Calculated properties

Formula; Space group; Case; Theory; Remark; Result
CO₂; P4₂/mnm; under 1 GPa pressure; LDA; doubtful; orientationally averaged effective hole mass (harmonic average) 2.411 m₀
Ba₃SnO₄; Amm2; -; LDA; -; orientationally averaged effective hole mass (harmonic average) 0.679 m₀
Al₄GaNP₄; Imm2; -2% axial strain in the [001] direction; r²SCAN; -; "orientationally averaged effective hole mass (harmonic average) 0.464 m₀; strain energy 2.104 meV per atom; uniaxial stress σ (positive in tension) -1.784 GPa"
Li8SnPbO8; Amm2; -; r²SCAN; -; orientationally averaged effective hole mass (harmonic average) 1.610 m₀